DFT results

r²SCAN + transition-state theory gives an O vacancy in amorphous InGaZnO4 of low density (5.24 g/cm³) (168-atom sample no. 3) (remark: a learned potential made the glass; not checked against measurements; corrected for the glass's own relaxation) an activation energy of diffusion for the defect in the +2 charge state, 100–400 °C of 1.64 eV and a log D_0 (base 10, D_0 in cm²/s) from the Arrhenius relation D = D_0 exp(-E_a/kT), q = +2, 100 to 400 °C of 0.9.
r²SCAN + transition-state theory gives an O vacancy in amorphous In-Ga-Zn oxide (In:Ga:Zn = 2:3:1) (174-atom sample no. 3) (remark: a learned potential made the glass; not checked against measurements) an activation energy of diffusion for the defect in the +2 charge state, 100–400 °C of 1.33 eV and a log D_0 (base 10, D_0 in cm²/s) from the Arrhenius relation D = D_0 exp(-E_a/kT), q = +2, 100 to 400 °C of -2.6.
HSE06 + transition-state theory with r²SCAN prefactors gives H interstitial in amorphous In-Ga-Zn-O (In:Ga:Zn = 2:1:3) (162-atom sample no. 6) (remark: a learned potential made the glass; the activation energy is too high, to judge by measurements) an activation energy of diffusion for the defect in the +1 charge state, 100–400 °C of 1.41 eV and a log D_0 (base 10, D_0 in cm²/s) from the Arrhenius relation D = D_0 exp(-E_a/kT), q = +1, 100 to 400 °C of -1.1.
DD-PBE0 + transition-state theory with r²SCAN prefactors predicts that H at an interstitial site in amorphous In-Ga oxide (In:Ga = 1:5 at. ratio) (180-atom sample no. 7) (remark: a learned potential made the glass; the activation energy is too high, to judge by measurements) has an activation energy of diffusion for the defect in the +1 charge state, 100–400 °C of 1.37 eV and a log D_0 (base 10, D_0 in cm²/s) from the Arrhenius relation D = D_0 exp(-E_a/kT), q = +1, 100 to 400 °C of -0.9.
r²SCAN + transition-state theory gives V_O in a-In-Ga-O (In:Ga = 1:1) (180-atom sample no. 4) (remark: a learned potential made the glass; not checked against measurements; corrected for the glass's own relaxation) an activation energy of diffusion for the defect in the +2 charge state, 100–400 °C of 1.52 eV and a log D_0 (base 10, D_0 in cm²/s) from the Arrhenius relation D = D_0 exp(-E_a/kT), q = +2, 100 to 400 °C of -1.3.
HSE06 + transition-state theory with r²SCAN prefactors gives interstitial H in amorphous In-Zn oxide (In:Zn = 2:1) (168-atom sample no. 4) (remark: a learned potential made the glass; the activation energy is too high, to judge by measurements) an activation energy of diffusion for the defect in the +1 charge state, 100–400 °C of 1.34 eV and a log D_0 (base 10, D_0 in cm²/s) from the Arrhenius relation D = D_0 exp(-E_a/kT), q = +1, 100 to 400 °C of -1.5.
r²SCAN + transition-state theory predicts that oxygen vacancy in amorphous Ga2O3 (180-atom sample no. 2) (remark: a learned potential made the glass; not checked against measurements) has an activation energy of diffusion for the defect in the +2 charge state, 100–400 °C of 1.82 eV and a log D_0 (base 10, D_0 in cm²/s) from the Arrhenius relation D = D_0 exp(-E_a/kT), q = +2, 100 to 400 °C of -1.6.
HSE06 (relaxed in HSE06) + transition-state theory with r²SCAN prefactors predicts that H interstitial in amorphous In-Ga-Zn-O (In:Ga:Zn = 10:1:1) (177-atom sample no. 4) (remark: a learned potential made the glass; the activation energy is too high, to judge by measurements) has an activation energy of diffusion for the defect in the +1 charge state, 100–400 °C of 1.44 eV and a log D_0 (base 10, D_0 in cm²/s) from the Arrhenius relation D = D_0 exp(-E_a/kT), q = +1, 100 to 400 °C of -2.1.
HISS + transition-state theory with r²SCAN prefactors predicts that H at an interstitial site in amorphous In-Zn oxide (In:Zn = 1:2 at. ratio) (156-atom sample no. 4) (remark: a learned potential made the glass; the activation energy is too high, to judge by measurements) has an activation energy of diffusion for the defect in the +1 charge state, 100–400 °C of 1.23 eV and a log D_0 (base 10, D_0 in cm²/s) from the Arrhenius relation D = D_0 exp(-E_a/kT), q = +1, 100 to 400 °C of -0.9.
DD-PBE0 + transition-state theory with r²SCAN prefactors gives H at an interstitial site in amorphous In-W oxide (In:W = 14:1 at. ratio) (156-atom sample no. 1) (remark: a learned potential made the glass; the activation energy is too high, to judge by measurements) an activation energy of diffusion for the defect in the +1 charge state, 100–400 °C of 1.27 eV and a log D_0 (base 10, D_0 in cm²/s) from the Arrhenius relation D = D_0 exp(-E_a/kT), q = +1, 100 to 400 °C of -1.9.
HSE06 + transition-state theory with r²SCAN prefactors gives H interstitial in amorphous In-Ga-Zn-O (In:Ga:Zn = 1:1:4) (156-atom sample no. 3) (remark: a learned potential made the glass; the activation energy is too high, to judge by measurements) an activation energy of diffusion for the defect in the +1 charge state, 100–400 °C of 1.05 eV and a log D_0 (base 10, D_0 in cm²/s) from the Arrhenius relation D = D_0 exp(-E_a/kT), q = +1, 100 to 400 °C of -2.0.
HSE06 (relaxed in HSE06) + transition-state theory with r²SCAN prefactors predicts that H interstitial in amorphous In-Ga-Zn-O (In:Ga:Zn = 1:1:2) (162-atom sample no. 1) (remark: a learned potential made the glass; the activation energy is too high, to judge by measurements) has an activation energy of diffusion for the defect in the +1 charge state, 100–400 °C of 1.20 eV and a log D_0 (base 10, D_0 in cm²/s) from the Arrhenius relation D = D_0 exp(-E_a/kT), q = +1, 100 to 400 °C of -1.6.
DD-PBE0 + transition-state theory with r²SCAN prefactors predicts that interstitial H in amorphous Ga-Zn oxide (Ga:Zn = 2:1) (168-atom sample no. 6) (remark: a learned potential made the glass; the activation energy is too high, to judge by measurements) has an activation energy of diffusion for the defect in the +1 charge state, 100–400 °C of 1.31 eV and a log D_0 (base 10, D_0 in cm²/s) from the Arrhenius relation D = D_0 exp(-E_a/kT), q = +1, 100 to 400 °C of -1.2.
DD-PBE0 + transition-state theory with r²SCAN prefactors predicts that interstitial H in amorphous In-Zn oxide (In:Zn = 5:1) (mean over samples) (remark: a learned potential made the glass; the activation energy is too high, to judge by measurements) has an activation energy of diffusion for the defect in the +1 charge state, 100–400 °C of 1.17 eV.
HSE06 (relaxed in HSE06) + transition-state theory with r²SCAN prefactors gives H interstitial in amorphous In-Ga-Zn-O (In:Ga:Zn = 2:1:1) (171-atom sample no. 6) (remark: a learned potential made the glass; the activation energy is too high, to judge by measurements) an activation energy of diffusion for the defect in the +1 charge state, 100–400 °C of 1.17 eV and a log D_0 (base 10, D_0 in cm²/s) from the Arrhenius relation D = D_0 exp(-E_a/kT), q = +1, 100 to 400 °C of -1.9.
HSE06 + transition-state theory with r²SCAN prefactors gives H interstitial in amorphous In-Ga-Zn-O (In:Ga:Zn = 4:2:3) (168-atom sample no. 3) (remark: a learned potential made the glass; the activation energy is too high, to judge by measurements; corrected for the glass's own relaxation) an activation energy of diffusion for the defect in the +1 charge state, 100–400 °C of 1.32 eV and a log D_0 (base 10, D_0 in cm²/s) from the Arrhenius relation D = D_0 exp(-E_a/kT), q = +1, 100 to 400 °C of -0.8.
r²SCAN + transition-state theory predicts that H interstitial in amorphous In-Ga-Zn-O (In:Ga:Zn = 1:3:6) (154-atom sample no. 8) (remark: a learned potential made the glass; the activation energy is too high, to judge by measurements) has an activation energy of diffusion for the defect in the +1 charge state, 100–400 °C of 1.20 eV and a log D_0 (base 10, D_0 in cm²/s) from the Arrhenius relation D = D_0 exp(-E_a/kT), q = +1, 100 to 400 °C of -1.0.
HSE06 + transition-state theory with r²SCAN prefactors gives an O vacancy in amorphous Ga-Zn oxide (Ga:Zn = 1:1) (162-atom sample no. 2) (remark: a learned potential made the glass; not checked against measurements; corrected for the glass's own relaxation) an activation energy of diffusion for the defect in the +2 charge state, 100–400 °C of 1.75 eV and a log D_0 (base 10, D_0 in cm²/s) from the Arrhenius relation D = D_0 exp(-E_a/kT), q = +2, 100 to 400 °C of -2.1.
HSE06 (relaxed in HSE06) + transition-state theory with r²SCAN prefactors predicts that oxygen vacancy (V_O) in amorphous indium gallium zinc oxide with In:Ga:Zn = 1:2:1 (171-atom sample no. 8) (remark: a learned potential made the glass; not checked against measurements; the highest saddle's energy is only estimated; corrected for the glass's own relaxation) has an activation energy of diffusion for the defect in the +2 charge state, 100–400 °C of 1.31 eV and a log D_0 (base 10, D_0 in cm²/s) from the Arrhenius relation D = D_0 exp(-E_a/kT), q = +2, 100 to 400 °C of -1.6.
HISS + transition-state theory with r²SCAN prefactors predicts that oxygen vacancy in amorphous In2O3 (180-atom sample no. 6) (remark: a learned potential made the glass; not checked against measurements; corrected for the glass's own relaxation) has an activation energy of diffusion for the defect in the +2 charge state, 100–400 °C of 1.18 eV and a log D_0 (base 10, D_0 in cm²/s) from the Arrhenius relation D = D_0 exp(-E_a/kT), q = +2, 100 to 400 °C of -1.4.
HSE06 + transition-state theory with r²SCAN prefactors gives interstitial H in amorphous In-Zn oxide (In:Zn = 1:5) (150-atom sample no. 5) (remark: a learned potential made the glass; the activation energy is too high, to judge by measurements) an activation energy of diffusion for the defect in the +1 charge state, 100–400 °C of 1.24 eV and a log D_0 (base 10, D_0 in cm²/s) from the Arrhenius relation D = D_0 exp(-E_a/kT), q = +1, 100 to 400 °C of -0.5.
HSE06 + transition-state theory with r²SCAN prefactors gives an O vacancy in amorphous In-Ga oxide (In:Ga = 3:1) (180-atom sample no. 2) (remark: a learned potential made the glass; not checked against measurements) an activation energy of diffusion for the defect in the +2 charge state, 100–400 °C of 1.72 eV and a log D_0 (base 10, D_0 in cm²/s) from the Arrhenius relation D = D_0 exp(-E_a/kT), q = +2, 100 to 400 °C of -0.6.
r²SCAN + transition-state theory predicts that H at an interstitial site in amorphous Ga-Zn oxide (Ga:Zn = 5:1 at. ratio) (174-atom sample no. 5) (remark: a learned potential made the glass; the activation energy is too high, to judge by measurements) has an activation energy of diffusion for the defect in the +1 charge state, 100–400 °C of 1.13 eV and a log D_0 (base 10, D_0 in cm²/s) from the Arrhenius relation D = D_0 exp(-E_a/kT), q = +1, 100 to 400 °C of -2.2.
HSE06 + transition-state theory with r²SCAN prefactors predicts that H interstitial in amorphous In-Ga-Zn-O (In:Ga:Zn = 4:1:1) (174-atom sample no. 6) (remark: a learned potential made the glass; the activation energy is too high, to judge by measurements) has an activation energy of diffusion for the defect in the +1 charge state, 100–400 °C of 1.65 eV and a log D_0 (base 10, D_0 in cm²/s) from the Arrhenius relation D = D_0 exp(-E_a/kT), q = +1, 100 to 400 °C of 0.1.
HISS + transition-state theory with r²SCAN prefactors gives H at an interstitial site in amorphous Ga-Zn oxide (Ga:Zn = 1:2 at. ratio) (156-atom sample no. 6) (remark: a learned potential made the glass; the activation energy is too high, to judge by measurements; a lower path may be missing) an activation energy of diffusion for the defect in the +1 charge state, 100–400 °C of 1.27 eV and a log D_0 (base 10, D_0 in cm²/s) from the Arrhenius relation D = D_0 exp(-E_a/kT), q = +1, 100 to 400 °C of -1.0.
DD-PBE0 + transition-state theory with r²SCAN prefactors predicts that oxygen vacancy (V_O) in amorphous indium gallium zinc oxide with In:Ga:Zn = 5:1:3 (168-atom sample no. 1) (remark: a learned potential made the glass; not checked against measurements; a lower path may be missing) has an activation energy of diffusion for the defect in the +2 charge state, 100–400 °C of 1.21 eV and a log D_0 (base 10, D_0 in cm²/s) from the Arrhenius relation D = D_0 exp(-E_a/kT), q = +2, 100 to 400 °C of -3.0.
HSE06 + transition-state theory with r²SCAN prefactors predicts that H interstitial in amorphous In-Ga-Zn-O (In:Ga:Zn = 1:4:1) (174-atom sample no. 7) (remark: a learned potential made the glass; the activation energy is too high, to judge by measurements) has an activation energy of diffusion for the defect in the +1 charge state, 100–400 °C of 1.22 eV and a log D_0 (base 10, D_0 in cm²/s) from the Arrhenius relation D = D_0 exp(-E_a/kT), q = +1, 100 to 400 °C of -2.2.
HSE06 (relaxed in HSE06) + transition-state theory with r²SCAN prefactors predicts that V_O in a-In-Ga-O (In:Ga = 2:1) (180-atom sample no. 4) (remark: a learned potential made the glass; not checked against measurements) has an activation energy of diffusion for the defect in the +2 charge state, 100–400 °C of 1.47 eV and a log D_0 (base 10, D_0 in cm²/s) from the Arrhenius relation D = D_0 exp(-E_a/kT), q = +2, 100 to 400 °C of -0.9.
r²SCAN + transition-state theory gives H at an interstitial site in amorphous In-Zn oxide (In:Zn = 1:1 at. ratio) (162-atom sample no. 7) (remark: a learned potential made the glass; the activation energy is too high, to judge by measurements) an activation energy of diffusion for the defect in the +1 charge state, 100–400 °C of 1.13 eV and a log D_0 (base 10, D_0 in cm²/s) from the Arrhenius relation D = D_0 exp(-E_a/kT), q = +1, 100 to 400 °C of -1.4.
HISS + transition-state theory with r²SCAN prefactors gives an O vacancy in amorphous In-Ga-Zn oxide (In:Ga:Zn = 3:1:2) (168-atom sample no. 5) (remark: a learned potential made the glass; not checked against measurements; the highest saddle's energy is only estimated) an activation energy of diffusion for the defect in the +2 charge state, 100–400 °C of 1.26 eV and a log D_0 (base 10, D_0 in cm²/s) from the Arrhenius relation D = D_0 exp(-E_a/kT), q = +2, 100 to 400 °C of -1.1.
HISS + transition-state theory with r²SCAN prefactors predicts that H interstitial in amorphous In-Ga-Zn-O (In:Ga:Zn = 2:1:2) (161-atom sample no. 5) (remark: a learned potential made the glass; the activation energy is too high, to judge by measurements) has an activation energy of diffusion for the defect in the +1 charge state, 100–400 °C of 1.58 eV and a log D_0 (base 10, D_0 in cm²/s) from the Arrhenius relation D = D_0 exp(-E_a/kT), q = +1, 100 to 400 °C of -1.1.